DFT results

diamond cubic Si [Fd-3m], Tl on Si's site, charge 0, spin 1/2, about C3v symmetry, nucleus: Si with 3 Si at 2.32 to 2.35 Å and 1 Tl at 2.53 Å, 4.14 Å from the atom with the most spin, mean of 3 alike by PBEsol on HSE06 geometries (remark: probably depends on the cell's size; the isotropic part lacks core polarization) => isotropic ²⁹Si hyperfine coupling a 0.23 MHz, axial ²⁹Si hyperfine coupling b (A∥ = a + 2b) -2.63 MHz